RhAl (CsCl prototype), Σ3 (111)[1$\bar{1}$0] symmetric tilt grain boundary, Ru on Al site, area per solute atom of 0.61 nm² | DFT-PBEsol (remark: not checked against measurements) | impurity segregation energy at the most favourable site with respect to a substitutional lattice site in bulk RhAl (negative = exothermic): -0.40 eV